Calculated properties

crystal; symmetry; system; theory; mean α_L (300–800 K) from uMLIP molecular dynamics [ppm/K]
Y2Ni2Al; Immm, no. 71; temperature: 800; PET-MAD, by classical dynamics; 14.2